Computed values

formula; symmetry; case; functional; remark; calculated VBM–CBM gap [eV]
Fe4Pt3Pd; P-1; -; HSE12s; -; 0.00
Ta4Nb2MoWCo4; Amm2; -; r2SCAN; -; 0.00
SrTl3; Pm-3m; (111) surface, 11.3 Å film; optB88-vdW; -; 0.00
Hf3Fe2Cu; P4/mmm; (110) surface, 6.6 Å film; HSE06; -; 0.00
CaRuNiSi2(100); I-4m2; 4.0 Å film; HSE06; -; 0.00
Sr2Ag6Sn; -; (10-10) film, about 10 Å thick (on the ordered crystal's own axes), with Au for the outermost Ag; sX-LDA; -; 0.00
layered perovskite distrontium ruthenate; -; -; r2SCAN; -; 0.00
Rb3Bi; -; (110) surface slab, about 10 Å thick; HSE06; doubtful; 0.22
Ba2IrCuO6; I4/m; -; PBEsol+DMFT; -; 0.00
RhPtPd4; -; (001) surface slab, about 13 Å thick (on the ordered crystal's own axes); vdW-DF-C09; -; 0.00
La8Zn; I4/mmm; (110) surface, 22.6 Å film; HSE06; -; 0.00
Mg5Rh4Ga2; P-1; (001) surface, 22.4 Å film; HISS; -; 0.00
Ca2MgRh2; C2/m; -; optB88-vdW; -; 0.00
CaLa2Pt2PdSn3(110); Amm2; 7.9 Å film; r2SCAN; -; 0.00
Sc2Mn3Zn2Cd2; Fmm2; -; HISS; -; 0.00
WRh3(100); I4/mmm; 9.5 Å film; r²SCAN+SOC; -; 0.00